Relaxed structures from a DFT study of these cases:
- B on Si's site with added H near the interface of Si4O5N2 on Si(001)
- B on Si's site near the interface of Si4O5N2 on Si(001)

They can include metastable forms and reference structures, such as a clean host or a free molecule. Learned potentials proposed many of the starting structures, and made any amorphous part.

A periodic cell (BH6N22O54Si153, net moment 1 μB), relaxed in HSE06:
236
Lattice="11.5491 0 0 0 11.5491 0 -0.5436 -0.5228 28.8671" pbc="T T T"
O 10.912 7.28 0.153
O 0.391 11.353 0.341
O 3.299 11.32 0.36
Si 10.298 11.418 0.527
Si 9.3 3.83 0.572
O 5.152 6.032 0.625
Si 4.942 11.251 0.636
Si 2.193 3.564 0.663
Si 4.577 7.542 0.684
Si 5.175 3.292 0.829
Si 9.475 7.443 0.995
Si 2.276 7.583 1.052
Si 1.843 11.352 1.151
Si 9.566 1.79 1.843
O 5.559 8.079 1.866
Si 9.557 9.57 1.981
Si 5.482 1.465 2.145
Si 5.467 5.235 2.061
Si 1.801 5.52 2.059
Si 9.386 5.513 2.232
Si 1.841 1.835 2.256
Si 5.536 9.668 2.311
Si 1.817 9.421 2.41
Si 7.583 1.722 3.285
Si 11.357 1.863 3.44
Si 7.4 5.595 3.436
Si 7.622 9.649 3.412
Si 3.653 5.558 3.537
Si 11.402 5.553 3.451
Si 11.337 9.453 3.542
Si 3.702 1.726 3.651
Si 3.691 9.567 3.764
Si 7.504 7.605 4.727
Si 7.588 -0.067 4.842
Si 7.506 3.648 4.768
Si 11.357 7.495 4.84
Si 11.365 11.447 4.812
Si 3.705 3.684 4.947
Si 11.376 3.704 4.896
Si 3.703 7.513 4.902
Si 3.646 11.448 5.077
Si 9.479 -0.106 6.223
Si 5.651 3.672 6.246
Si 9.418 3.699 6.213
Si 1.739 7.535 6.211
Si 9.41 7.531 6.165
Si 5.647 7.556 6.208
Si 5.663 11.426 6.245
Si 1.671 -0.114 6.279
Si 1.749 3.683 6.265
Si 9.45 9.477 7.541
Si 1.729 1.779 7.641
Si 5.632 1.766 7.622
Si 9.46 1.781 7.618
Si 1.75 5.631 7.605
Si 5.652 5.63 7.58
Si 9.425 5.64 7.587
Si 1.718 9.474 7.564
Si 5.621 9.483 7.577
Si 3.684 1.746 8.946
Si 3.702 5.641 8.939
Si 3.657 9.499 8.901
Si 7.54 9.493 8.937
Si 11.366 9.49 8.931
Si 7.533 1.743 8.983
Si -0.169 1.764 9
Si 7.529 5.646 8.988
Si 11.37 5.649 8.967
Si 3.666 -0.166 10.319
Si -0.162 3.698 10.312
Si 3.688 3.681 10.272
Si 7.524 3.683 10.291
Si -0.139 7.609 10.321
Si 3.666 7.598 10.285
Si 7.516 7.602 10.326
Si -0.141 -0.178 10.362
Si 7.51 -0.175 10.369
Si 9.444 3.648 11.625
Si 5.601 3.677 11.639
Si 9.472 7.632 11.638
Si 5.55 -0.212 11.727
Si 9.464 -0.153 11.695
Si 1.78 3.659 11.653
Si 1.784 7.619 11.725
Si 5.565 7.708 11.671
Si 1.797 11.33 11.758
Si 9.492 5.629 12.828
Si 5.525 5.697 12.83
Si 5.553 1.749 13.018
Si 1.778 5.603 12.954
Si 1.768 1.749 13.064
Si 9.45 1.767 13.062
Si 9.461 9.508 13.091
Si 2.025 9.466 13.251
Si 5.415 9.518 13.265
Si 7.519 5.792 14.017
Si -0.201 5.462 14.237
Si 3.706 5.702 14.316
Si -0.17 1.721 14.441
Si 7.478 1.728 14.379
Si -0.095 9.443 14.388
Si 3.68 1.736 14.46
B 3.734 9.457 14.517
Si 7.515 9.634 14.496
Si 7.313 3.88 15.254
Si -0.108 7.386 15.514
Si 7.529 7.558 15.563
Si 3.621 3.79 15.712
Si 3.752 7.673 15.695
Si 3.738 11.213 15.672
Si -0.171 -0.221 15.807
Si -0.25 3.641 15.812
Si 7.609 -0.019 16.044
Si 9.059 3.871 16.717
Si 5.604 4.483 16.768
Si 1.764 6.933 16.849
Si 9.489 7.084 16.752
Si 5.736 6.853 16.896
Si 1.812 0.136 16.96
H 1.886 1.636 16.955
Si 1.737 4.404 17.026
Si 5.534 -0.065 17.26
N 9.282 5.434 17.39
Si 9.675 -0.031 17.462
O 8.275 2.761 17.717
O 1.426 7.843 18.185
O 5.356 10.115 18.207
O 6.029 3.959 18.3
N 5.604 1.349 18.363
N 9.757 7.639 18.389
O 9.471 10.235 18.433
O 10.212 1.123 18.527
Si 6.871 2.591 18.543
O 1.98 3.738 18.516
O 6.278 7.003 18.455
Si 9.681 6.017 18.929
Si 1.84 -0.054 19.306
O 11.105 5.449 19.446
Si 9.38 8.944 19.399
Si 4.423 9.948 19.547
N 3.549 -0.1 19.595
O 3.421 8.671 19.576
Si 4.522 1.327 19.749
Si 1.814 8.374 19.652
Si 7.119 7.08 19.842
N 1.039 1.494 19.89
Si 10.867 1.322 20.015
O 7.39 2.293 20.038
Si 1.913 3.049 19.986
N 7.793 8.675 19.995
N 1.182 9.99 20.009
N 8.465 5.942 20.104
N 3.467 2.527 20.539
O 1.341 7.107 20.64
O 10.37 9.035 20.732
O 7.555 -0.302 20.81
Si 0.431 5.711 20.79
O 5.408 9.719 20.807
O 10.627 -0.004 20.895
O 10.152 2.487 20.895
O 1.309 4.301 20.936
H 6.121 6.851 20.891
Si 7.01 9.746 21.058
Si -0.091 10.19 21.149
Si 7.035 1.191 21.191
N 5.357 1.172 21.296
Si 9.002 5.66 21.708
Si 3.872 1.611 22.037
N 10.739 5.892 22.012
H 2.893 0.521 22.061
Si 9.244 2.674 22.247
O 8.637 4.164 22.193
O 7.968 1.68 22.414
O 8.074 6.688 22.551
O 7.306 9.262 22.59
O 0.554 10.354 22.643
Si 7.212 7.815 23.308
O 5.625 7.435 23.37
O 3.958 2.031 23.616
O 10.132 2.438 23.57
H 1.266 4.769 23.705
Si 10.944 6.173 23.704
O 10.783 7.753 24.076
Si 1.004 10.884 24.135
H 7.065 4.383 24.343
N 0.838 5.464 24.3
O 3.223 8.087 24.347
O 2.502 -0.054 24.354
O 9.631 5.547 24.443
O 0.032 0.538 24.588
Si 4.704 7.514 24.696
Si 3.583 1.042 24.891
Si 10.477 1.655 24.934
N 7.813 7.753 24.915
N 0.877 9.484 25.114
N 7.106 4.955 25.173
Si 8.374 6.097 25.306
Si 10.905 8.755 25.349
O 4.901 0.261 25.42
O 4.606 6.032 25.382
Si 2.187 8.494 25.545
O 9.78 9.904 25.473
O 9.213 0.91 25.622
N 5.366 8.621 25.837
O 11.015 2.756 25.98
Si 1.333 5.542 25.952
Si 7.048 8.834 26.038
N 7.263 10.556 26.045
O 3.046 1.965 26.11
Si 5.736 5.15 26.174
O 1.8 7.066 26.211
Si 8.894 11.012 26.271
O 2.465 4.467 26.384
Si 5.911 -0.083 26.658
O 10.898 7.906 26.72
O 2.944 9.359 26.669
N 5.094 3.683 26.805
N 8.868 6.168 26.93
Si 3.399 3.293 27.004
N -0.01 5.242 26.995
Si 4.439 9.097 27.188
O 6.455 1.299 27.309
Si -0.409 3.603 27.342
O 6.299 6.029 27.429
Si 10.457 6.506 27.415
O 7.449 8.38 27.551
Si 6.061 2.753 27.938
Si 7.631 6.799 27.94
N 5.079 10.54 27.891
O 9.218 11.015 27.866
O 0.697 2.845 28.231
O 9.86 3.576 28.296
O 4.368 7.9 28.255
O 7.412 3.42 28.518
H 1.212 7.286 28.562
N 3.177 2.994 28.724

A periodic cell (BH7N22O54Si153, charge -2), relaxed in r2SCAN:
237
Lattice="11.5491 0 0 0 11.5491 0 -0.5436 -0.5228 28.8671" pbc="T T T"
O 10.915 7.291 0.153
O 3.304 11.326 0.325
O 0.398 11.353 0.301
Si 10.302 11.419 0.507
Si 9.303 3.839 0.566
O 5.151 6.026 0.595
Si 4.948 11.255 0.629
Si 2.196 3.56 0.652
Si 4.574 7.538 0.656
Si 5.192 3.286 0.825
Si 9.474 7.447 1.004
Si 2.275 7.588 1.024
Si 1.847 11.354 1.128
Si 9.564 1.79 1.819
O 5.566 8.079 1.829
Si 5.473 5.236 2.043
Si 1.796 5.523 2.031
Si 9.556 9.578 1.968
Si 5.487 1.462 2.138
Si 1.839 1.831 2.237
Si 9.383 5.514 2.227
Si 5.539 9.667 2.292
Si 1.82 9.425 2.386
Si 7.586 1.723 3.276
Si 11.355 1.862 3.424
Si 7.396 5.602 3.426
Si 11.404 5.557 3.44
Si 7.619 9.653 3.402
Si 3.653 5.559 3.517
Si 11.342 9.456 3.525
Si 3.699 1.727 3.639
Si 3.693 9.566 3.746
Si 7.502 7.608 4.72
Si 7.588 -0.066 4.833
Si 7.503 3.651 4.756
Si 11.357 7.499 4.826
Si 11.366 11.449 4.797
Si 3.702 3.687 4.931
Si 11.377 3.703 4.879
Si 3.701 7.514 4.887
Si 3.646 11.448 5.061
Si 9.482 -0.105 6.213
Si 5.648 3.674 6.237
Si 9.418 3.701 6.198
Si 1.738 7.537 6.204
Si 9.411 7.536 6.157
Si 5.643 7.558 6.202
Si 5.661 11.428 6.238
Si 1.672 -0.112 6.268
Si 1.747 3.684 6.256
Si 9.45 9.482 7.538
Si 1.729 1.781 7.633
Si 5.629 1.767 7.616
Si 9.461 1.785 7.606
Si 1.748 5.632 7.599
Si 5.651 5.63 7.575
Si 9.423 5.641 7.573
Si 1.714 9.478 7.556
Si 5.619 9.485 7.573
Si 3.683 1.752 8.945
Si 3.699 5.637 8.941
Si 3.651 9.502 8.899
Si 7.539 9.496 8.937
Si 11.367 9.492 8.934
Si 7.536 1.751 8.976
Si 11.378 1.771 8.994
Si 7.533 5.645 8.98
Si 11.364 5.643 8.96
Si 3.663 -0.163 10.319
Si -0.159 3.697 10.318
Si 3.688 3.678 10.284
Si 7.523 3.686 10.291
Si -0.148 7.602 10.316
Si 3.662 7.599 10.282
Si 7.515 7.601 10.323
Si -0.142 -0.167 10.366
Si 7.505 -0.166 10.368
Si 5.606 3.672 11.648
Si 9.443 3.652 11.628
Si 9.467 7.628 11.645
Si 5.547 -0.187 11.728
Si 9.461 -0.148 11.701
Si 1.779 3.64 11.672
Si 1.772 7.6 11.717
Si 5.564 7.705 11.664
Si 1.797 -0.202 11.764
Si 9.489 5.628 12.849
Si 5.523 5.698 12.836
Si 1.786 5.589 12.97
Si 1.817 1.744 13.115
Si 5.508 1.755 13.05
Si 9.445 1.773 13.074
Si 9.455 9.51 13.102
Si 2.012 9.459 13.222
Si 5.407 9.526 13.245
Si 7.509 5.793 14.025
Si -0.197 5.462 14.248
Si 3.713 5.696 14.335
Si -0.164 1.72 14.44
Si 7.457 1.738 14.374
Si -0.091 9.438 14.388
B 3.718 9.394 14.437
Si 7.498 9.636 14.498
Si 3.698 1.618 14.568
Si 7.307 3.883 15.275
Si -0.115 7.389 15.534
Si 7.515 7.564 15.58
Si 3.625 3.756 15.686
Si 3.73 7.693 15.704
Si -0.195 -0.224 15.815
Si -0.251 3.632 15.829
Si 7.594 -0.008 16.049
Si 3.676 10.776 16
Si 9.06 3.875 16.719
Si 9.479 7.103 16.75
Si 5.58 4.487 16.777
H 1.891 1.654 16.932
Si 1.766 6.928 16.856
Si 5.71 6.858 16.895
Si 1.776 0.159 16.97
Si 1.754 4.402 17.014
H 3.524 9.553 17.03
Si 5.566 -0.114 17.33
N 9.276 5.444 17.393
Si 9.651 -0.032 17.457
O 8.286 2.779 17.755
O 1.44 7.817 18.221
O 6.029 3.984 18.326
N 5.61 1.366 18.377
N 9.752 7.65 18.406
O 5.559 10.153 18.425
O 10.207 1.125 18.529
O 1.986 3.75 18.528
O 6.259 7.009 18.467
O 9.441 10.252 18.469
Si 6.87 2.612 18.557
Si 9.681 6.02 18.922
Si 1.836 -0.057 19.296
Si 9.36 8.947 19.414
O 11.106 5.449 19.451
N 3.553 -0.115 19.605
Si 4.453 9.939 19.617
Si 4.523 1.323 19.745
Si 1.833 8.37 19.672
O 3.445 8.656 19.658
Si 7.104 7.07 19.845
N 1.037 1.504 19.914
Si 10.865 1.329 20.009
Si 1.912 3.051 19.988
N 7.779 8.661 20.033
N 1.182 9.983 20.023
O 7.386 2.309 20.064
N 8.463 5.933 20.105
N 3.469 2.53 20.546
O 1.341 7.108 20.677
O 7.553 -0.306 20.82
Si 0.435 5.709 20.791
O 10.351 9.038 20.758
O 10.622 0.007 20.907
O 10.142 2.503 20.885
H 6.124 6.82 20.906
O 5.385 9.703 20.938
O 1.312 4.302 20.956
Si 7.001 9.744 21.089
Si -0.099 10.193 21.145
Si 7.031 1.189 21.198
N 5.353 1.162 21.312
Si 8.999 5.651 21.7
Si 3.865 1.611 22.034
N 10.736 5.873 22.016
H 2.88 0.527 22.071
Si 9.238 2.675 22.237
O 8.619 4.164 22.213
O 7.972 1.669 22.429
O 8.095 6.679 22.572
O 7.352 9.277 22.626
O 0.542 10.358 22.652
Si 7.239 7.819 23.315
O 5.647 7.437 23.37
O 3.946 2.041 23.619
O 10.147 2.448 23.554
H 1.308 4.802 23.687
Si 10.947 6.163 23.698
O 10.782 7.75 24.06
Si 1.004 10.886 24.133
H 7.072 4.391 24.327
N 0.851 5.467 24.298
O 3.228 8.093 24.335
O 2.509 -0.067 24.363
O 9.653 5.534 24.472
O 0.045 0.551 24.602
Si 4.711 7.52 24.683
Si 3.582 1.044 24.889
Si 10.481 1.669 24.921
N 7.832 7.748 24.927
N 0.874 9.485 25.113
N 7.11 4.951 25.168
Si 8.384 6.088 25.315
Si 10.901 8.755 25.331
O 4.911 0.273 25.413
O 4.603 6.033 25.37
O 9.786 9.917 25.437
Si 2.192 8.504 25.536
O 9.209 0.925 25.602
N 5.374 8.625 25.824
Si 1.343 5.55 25.95
O 11.009 2.777 25.967
Si 7.057 8.834 26.036
N 7.27 10.557 26.028
O 3.036 1.958 26.114
Si 5.734 5.149 26.164
O 1.811 7.077 26.211
Si 8.899 11.021 26.245
O 2.475 4.473 26.382
Si 5.924 -0.077 26.649
O 10.882 7.912 26.708
O 2.952 9.382 26.651
N 5.096 3.678 26.79
N 8.865 6.157 26.944
Si 3.401 3.289 27.004
N -0.001 5.254 26.994
Si 4.446 9.106 27.174
O 6.481 1.303 27.296
Si -0.397 3.612 27.336
O 6.293 6.037 27.416
Si 10.456 6.51 27.417
O 7.45 8.384 27.556
O 9.226 11.017 27.838
Si 6.075 2.757 27.929
N 5.092 10.544 27.879
Si 7.626 6.797 27.951
O 0.722 2.837 28.195
O 4.366 7.889 28.217
O 9.884 3.588 28.305
O 7.432 3.446 28.475
H 1.215 7.303 28.533
N 3.188 2.988 28.72

A periodic cell (BH7N22O54Si153, charge -2), relaxed in r2SCAN:
237
Lattice="11.5491 0 0 0 11.5491 0 -0.5436 -0.5228 28.8671" pbc="T T T"
O 10.918 7.296 0.162
O 3.309 11.332 0.308
O 0.413 11.356 0.275
Si 10.319 11.424 0.507
Si 9.305 3.839 0.572
O 5.145 6.029 0.586
Si 4.572 7.541 0.65
Si 4.951 11.26 0.631
Si 2.206 3.562 0.659
Si 5.204 3.284 0.834
Si 9.477 7.457 1.016
Si 2.277 7.596 1.021
Si 1.854 11.361 1.117
Si 9.565 1.791 1.813
O 5.571 8.088 1.812
Si 5.474 5.242 2.036
Si 1.796 5.53 2.021
Si 9.56 9.592 1.967
Si 5.493 1.461 2.139
Si 1.84 1.835 2.233
Si 9.382 5.518 2.226
Si 5.544 9.672 2.286
Si 1.823 9.436 2.381
Si 7.591 1.737 3.265
Si 11.356 1.867 3.414
Si 7.391 5.618 3.413
Si 11.406 5.572 3.425
Si 7.624 9.664 3.393
Si 3.653 5.569 3.504
Si 11.345 9.468 3.522
Si 3.701 1.739 3.631
Si 3.697 9.577 3.738
Si 7.491 3.67 4.742
Si 7.503 7.621 4.713
Si 7.59 -0.053 4.824
Si 11.355 7.508 4.82
Si 11.366 11.46 4.796
Si 3.695 3.7 4.922
Si 11.373 3.718 4.861
Si 3.697 7.524 4.878
Si 3.648 -0.089 5.054
Si 9.411 7.548 6.15
Si 5.662 -0.106 6.23
Si 9.48 -0.091 6.208
Si 1.739 3.703 6.244
Si 5.641 3.699 6.225
Si 9.41 3.73 6.173
Si 1.737 7.55 6.194
Si 5.641 7.573 6.19
Si 1.674 -0.102 6.262
Si 1.713 9.487 7.545
Si 9.444 9.492 7.52
Si 1.721 1.8 7.617
Si 5.623 1.79 7.595
Si 9.45 1.823 7.571
Si 1.739 5.647 7.586
Si 5.64 5.649 7.563
Si 9.421 5.659 7.566
Si 5.614 9.499 7.558
Si 3.678 1.777 8.924
Si 7.535 1.786 8.944
Si 3.691 5.662 8.928
Si 3.649 9.514 8.887
Si 7.537 9.508 8.915
Si 11.359 9.505 8.914
Si 11.356 1.805 8.96
Si 7.522 5.669 8.97
Si 11.361 5.668 8.954
Si -0.181 -0.135 10.312
Si 3.655 -0.138 10.291
Si 7.518 -0.14 10.317
Si -0.172 3.721 10.305
Si 3.68 3.702 10.268
Si 7.514 3.708 10.282
Si -0.156 7.627 10.315
Si 3.656 7.616 10.279
Si 7.505 7.621 10.319
Si 1.77 3.695 11.649
Si 5.593 3.723 11.638
Si 9.433 3.659 11.622
Si 9.458 7.631 11.639
Si 9.451 -0.154 11.68
Si 1.752 -0.147 11.683
Si 5.566 -0.138 11.662
Si 1.775 7.646 11.71
Si 5.552 7.732 11.662
Si 9.47 5.631 12.851
Si 5.518 5.737 12.857
Si 5.55 1.781 13.006
Si 9.438 1.76 13.045
Si 1.754 5.633 12.968
Si 1.753 1.78 13.053
Si 9.446 9.505 13.096
Si 1.965 9.565 13.149
Si 5.439 9.614 13.175
Si 7.499 5.779 14.054
Si -0.218 5.449 14.255
Si 3.68 5.67 14.338
B 3.7 9.791 14.264
Si -0.186 1.703 14.425
Si 7.473 1.718 14.367
Si 3.675 1.805 14.444
Si -0.094 9.441 14.383
Si 7.49 9.63 14.498
H 3.687 8.751 15.102
Si 7.31 3.844 15.276
Si -0.13 7.38 15.527
Si 3.73 -0.218 15.643
Si 7.508 7.555 15.605
Si -0.186 -0.235 15.813
Si -0.284 3.601 15.822
Si 3.582 3.797 15.752
Si 7.608 -0.033 16.044
Si 3.716 7.298 16.05
Si 9.05 3.85 16.734
Si 5.608 4.405 16.797
Si 9.479 7.077 16.77
Si 1.795 0.12 16.968
H 1.826 1.62 17.042
Si 5.807 6.734 16.983
Si 1.621 6.816 16.974
Si 1.66 4.349 17.068
Si 5.538 -0.091 17.237
N 9.277 5.415 17.417
Si 9.668 -0.055 17.464
O 8.297 2.74 17.77
O 5.336 10.074 18.181
O 6.018 3.9 18.348
O 1.313 7.798 18.27
N 5.627 1.291 18.397
N 9.773 7.612 18.424
O 10.218 1.098 18.541
O 6.293 6.913 18.546
O 9.474 10.219 18.468
Si 6.886 2.546 18.572
O 1.966 3.683 18.553
Si 9.703 5.985 18.945
Si 1.838 -0.092 19.317
Si 9.389 8.918 19.42
O 11.129 5.416 19.474
Si 4.417 9.904 19.526
N 3.549 -0.142 19.615
O 3.399 8.631 19.565
Si 1.791 8.343 19.701
Si 4.532 1.278 19.767
N 1.039 1.451 19.934
Si 7.152 7.028 19.907
Si 10.862 1.299 20.027
Si 1.915 3.001 20.02
N 7.804 8.635 20.019
O 7.398 2.266 20.079
N 8.498 5.896 20.139
N 1.177 9.965 20.055
N 3.478 2.487 20.56
O 1.359 7.07 20.713
O 7.56 -0.338 20.81
Si 0.448 5.668 20.826
O 10.365 9.01 20.775
O 5.406 9.67 20.79
O 10.598 -0.019 20.922
O 10.15 2.484 20.893
O 1.323 4.256 20.982
H 6.168 6.81 20.97
Si 7.007 9.712 21.059
Si 7.044 1.151 21.216
Si -0.106 10.18 21.179
N 5.365 1.122 21.328
Si 9.021 5.62 21.74
N 10.753 5.84 22.044
H 2.901 0.489 22.086
Si 3.879 1.579 22.054
O 8.622 4.133 22.236
Si 9.25 2.647 22.255
O 7.991 1.63 22.439
O 8.11 6.671 22.577
O 7.302 9.246 22.601
O 0.539 10.364 22.673
Si 7.231 7.797 23.321
O 5.643 7.403 23.375
O 3.953 2.03 23.626
O 10.17 2.426 23.558
H 1.268 4.728 23.742
Si 10.964 6.151 23.726
O 10.801 7.739 24.068
Si 1.012 10.885 24.16
H 7.081 4.377 24.344
N 0.868 5.459 24.316
O 3.231 8.083 24.336
O 2.521 -0.074 24.371
O 9.655 5.527 24.476
O 0.064 0.552 24.632
Si 4.711 7.506 24.695
Si 3.59 1.038 24.906
Si 10.493 1.666 24.943
N 7.838 7.746 24.923
N 0.881 9.479 25.122
N 7.113 4.953 25.174
Si 8.389 6.085 25.328
Si 10.908 8.751 25.34
O 4.923 0.271 25.414
O 4.603 6.024 25.384
O 9.793 9.914 25.428
Si 2.201 8.501 25.543
O 9.216 0.92 25.605
N 5.38 8.623 25.818
O 11.009 2.79 25.971
Si 1.355 5.548 25.972
Si 7.061 8.832 26.035
N 7.277 10.554 26.02
O 3.039 1.958 26.118
Si 5.739 5.143 26.177
O 1.818 7.077 26.218
Si 8.906 11.014 26.249
O 2.486 4.47 26.393
O 2.964 9.39 26.642
Si 5.936 -0.079 26.655
O 10.886 7.911 26.715
N 5.105 3.67 26.793
Si 3.411 3.285 27.018
N 0.008 5.257 27.008
N 8.873 6.16 26.95
Si 4.455 9.107 27.174
O 6.497 1.301 27.292
Si -0.387 3.614 27.351
O 6.301 6.039 27.419
Si 10.463 6.511 27.431
O 7.456 8.385 27.551
O 9.234 11.007 27.836
Si 6.085 2.751 27.937
N 5.103 10.542 27.877
Si 7.632 6.801 27.962
O 0.742 2.837 28.189
O 4.366 7.881 28.201
O 9.894 3.588 28.314
O 7.445 3.449 28.461
H 1.215 7.325 28.533
N 3.2 2.982 28.725

A periodic cell (BH7N22O54Si153, charge -2), relaxed in r2SCAN:
237
Lattice="11.5491 0 0 0 11.5491 0 -0.5436 -0.5228 28.8671" pbc="T T T"
O 10.905 7.293 0.16
O 0.393 11.34 0.274
O 3.288 11.314 0.301
Si 10.299 11.416 0.5
Si 9.292 3.835 0.571
O 5.128 6.019 0.578
Si 4.553 7.531 0.642
Si 4.93 11.249 0.624
Si 2.192 3.555 0.657
Si 5.189 3.279 0.83
Si 9.461 7.447 1.01
Si 2.258 7.584 1.019
Si 1.835 11.346 1.112
Si 9.549 1.779 1.806
O 5.548 8.076 1.809
Si 5.458 5.236 2.031
Si 1.777 5.518 2.024
Si 9.541 9.581 1.962
Si 5.472 1.446 2.126
Si 1.821 1.822 2.227
Si 9.363 5.511 2.226
Si 5.524 9.661 2.282
Si 1.804 9.422 2.38
Si 7.566 1.717 3.249
Si 11.336 1.852 3.411
Si 7.368 5.608 3.407
Si 11.383 5.553 3.432
Si 7.602 9.647 3.389
Si 3.637 5.553 3.502
Si 11.325 9.451 3.52
Si 3.684 1.72 3.623
Si 3.679 9.56 3.736
Si 7.46 3.648 4.72
Si 7.484 7.606 4.71
Si 7.567 -0.067 4.816
Si 11.335 7.494 4.825
Si 11.347 11.443 4.795
Si 3.676 3.679 4.915
Si 11.345 3.697 4.867
Si 3.681 7.508 4.878
Si 3.63 11.444 5.05
Si 9.385 7.528 6.15
Si 9.455 -0.11 6.201
Si 1.721 3.677 6.238
Si 5.622 3.675 6.22
Si 9.359 3.697 6.154
Si 1.72 7.531 6.195
Si 5.623 7.556 6.192
Si 5.643 11.424 6.228
Si 1.657 11.428 6.26
Si 9.379 5.616 7.536
Si 1.699 9.469 7.544
Si 9.423 9.475 7.521
Si 1.701 1.779 7.616
Si 5.604 1.769 7.599
Si 9.408 1.8 7.565
Si 1.724 5.618 7.575
Si 5.622 5.625 7.558
Si 5.6 9.48 7.564
Si 3.66 1.749 8.928
Si 11.319 1.793 8.934
Si 3.677 5.636 8.925
Si 11.32 5.61 8.898
Si 3.635 9.49 8.894
Si 7.519 9.488 8.933
Si 11.342 9.485 8.907
Si 7.503 1.744 8.968
Si 7.501 5.638 8.97
Si 11.337 7.563 10.246
Si 3.658 -0.168 10.304
Si 11.332 -0.137 10.287
Si -0.178 3.695 10.296
Si 3.677 3.677 10.269
Si 7.508 3.679 10.288
Si 3.657 7.588 10.282
Si 7.485 7.593 10.324
Si 7.474 -0.176 10.369
Si 1.715 -0.123 11.626
Si 9.435 3.644 11.622
Si 5.588 3.678 11.646
Si 1.698 7.524 11.605
Si 9.449 7.613 11.63
Si 9.439 -0.154 11.69
Si 1.769 3.656 11.65
Si 5.542 7.703 11.691
Si 5.521 11.329 11.749
Si 9.482 5.619 12.843
Si 1.543 9.477 12.848
Si 5.531 5.695 12.856
Si 5.56 1.744 13.03
Si 1.774 5.594 12.973
Si 1.775 1.746 13.073
Si 9.451 1.762 13.065
Si 9.412 9.495 13.083
Si 5.476 9.513 13.311
Si 7.521 5.778 14.048
H 2.911 9.419 14.069
Si -0.205 5.455 14.247
Si 3.713 5.723 14.341
Si -0.161 1.715 14.446
Si 7.488 1.723 14.39
Si -0.195 9.428 14.387
Si 3.699 1.725 14.478
Si 7.525 9.629 14.525
B 4.005 9.446 14.765
Si 7.344 3.859 15.293
Si -0.077 7.381 15.527
Si 7.56 7.551 15.6
Si 3.643 3.792 15.733
Si -0.14 -0.234 15.814
Si -0.231 3.631 15.835
Si 3.843 7.651 15.815
Si 3.831 11.24 15.765
Si 7.646 -0.021 16.064
Si 9.093 3.865 16.744
Si 5.639 4.456 16.804
Si 9.528 7.092 16.763
Si 5.791 6.806 16.939
Si 1.796 6.945 16.878
Si 1.847 0.098 16.982
H 1.908 1.599 17.016
Si 1.758 4.407 17.043
Si 5.604 -0.054 17.309
N 9.313 5.436 17.409
Si 9.708 -0.04 17.461
O 8.331 2.777 17.797
O 1.415 7.847 18.221
O 5.42 10.118 18.265
N 5.671 1.345 18.434
O 6.057 3.957 18.359
N 9.796 7.638 18.419
O 10.255 1.121 18.529
O 2.004 3.741 18.546
O 6.291 6.979 18.512
O 9.497 10.245 18.473
Si 6.92 2.603 18.603
Si 9.716 6.011 18.939
Si 1.868 -0.063 19.326
Si 9.404 8.941 19.418
O 11.141 5.436 19.464
N 3.58 -0.104 19.633
O 3.44 8.669 19.595
Si 4.454 9.942 19.575
Si 1.829 8.374 19.679
Si 4.56 1.321 19.786
N 1.069 1.49 19.923
Si 7.15 7.065 19.876
Si 10.893 1.326 20.019
Si 1.942 3.044 20.009
N 7.817 8.666 20.019
N 1.202 9.988 20.05
O 7.424 2.319 20.113
N 8.498 5.926 20.12
N 3.5 2.529 20.568
O 1.367 7.102 20.677
O 7.575 -0.304 20.821
Si 0.46 5.699 20.811
O 10.381 9.034 20.771
O 10.633 0.006 20.912
O 10.173 2.504 20.889
H 6.169 6.838 20.94
O 5.425 9.703 20.852
O 1.34 4.292 20.974
Si 7.033 9.74 21.076
Si 7.062 1.185 21.234
Si -0.084 10.198 21.17
N 5.383 1.163 21.351
Si 9.025 5.644 21.72
N 10.76 5.867 22.029
H 2.907 0.528 22.087
Si 3.889 1.615 22.065
Si 9.273 2.67 22.25
O 8.642 4.153 22.22
O 8.017 1.651 22.456
O 8.11 6.681 22.568
O 7.342 9.265 22.612
O 0.55 10.373 22.669
Si 7.24 7.81 23.316
O 5.649 7.427 23.364
O 3.953 2.051 23.642
O 10.193 2.448 23.554
H 1.266 4.738 23.73
Si 10.961 6.16 23.715
O 10.798 7.746 24.067
Si 1.012 10.892 24.158
H 7.079 4.378 24.332
N 0.862 5.462 24.31
O 3.228 8.083 24.328
O 2.519 -0.065 24.366
O 9.653 5.533 24.465
O 0.06 0.555 24.633
Si 4.712 7.51 24.682
Si 3.586 1.045 24.909
Si 10.489 1.672 24.937
N 7.836 7.745 24.922
N 0.878 9.483 25.119
N 7.112 4.948 25.166
Si 8.386 6.083 25.32
Si 10.904 8.756 25.339
O 4.916 0.272 25.415
O 4.605 6.023 25.363
O 9.788 9.918 25.425
Si 2.197 8.501 25.534
O 9.206 0.923 25.585
N 5.376 8.618 25.816
O 10.993 2.79 25.977
Si 1.347 5.549 25.966
Si 7.057 8.83 26.033
N 7.269 10.553 26.017
O 3.029 1.956 26.125
Si 5.734 5.14 26.165
O 1.811 7.078 26.211
Si 8.898 11.019 26.238
O 2.478 4.472 26.389
O 2.96 9.388 26.634
Si 5.927 -0.083 26.655
O 10.878 7.914 26.714
N 5.095 3.67 26.789
N 8.867 6.156 26.944
Si 3.4 3.287 27.016
N 0.001 5.258 27.005
Si 4.448 9.1 27.169
O 6.486 1.297 27.295
Si -0.399 3.617 27.352
O 6.292 6.036 27.409
Si 10.455 6.513 27.427
O 7.45 8.381 27.549
O 9.223 11.016 27.826
Si 6.074 2.75 27.933
N 5.093 10.534 27.875
Si 7.624 6.795 27.953
O 0.729 2.835 28.187
O 4.35 7.873 28.196
O 9.887 3.596 28.323
O 7.436 3.445 28.456
H 1.195 7.311 28.53
N 3.186 2.982 28.723
